Calculated properties

DFT-r2SCAN predicts that Li2HfTiRhIrGeSi [R3m] has a net moment of 0.00 μB per atom.
DFT-r2SCAN predicts that PtSnO4 [Pnma, #62] has a net moment of 0.00 μB per atom.